Calculated properties

At the PBEsol on HSE06 geometries level, a nearest-neighbor Zn_Al–Be_Al pair in aluminum nitride (charge +1, spin 3/2, about Cs symmetry, nucleus: Al with 4 N at 1.87 to 1.90 Å, 1.89 Å from the atom with the most spin, mean of 2 alike) (remark: a lower, rearranged state exists; a state with opposed spins is lower; the ground state is unsure; not a gapped ground state in this method) shows a quadrupole coupling eQVzz/h of ²⁷Al of 4.57 MHz and a net spin on the atom (in its Voronoi cell) of 0.001 electrons.

At the DD-PBE0 on HSE06 geometries level, a nearest-neighbor Ga_Al–C_O pair in α-aluminum oxide (charge +3, spin 1/2, about C1 symmetry, nucleus: Al with 5 O at 1.76 to 2.08 Å and 1 C at 2.16 Å, 2.16 Å from the atom with the most spin) shows a quadrupole coupling eQVzz/h of ²⁷Al of 6.08 MHz and a net spin on the atom (in its Voronoi cell) of 0.037 electrons.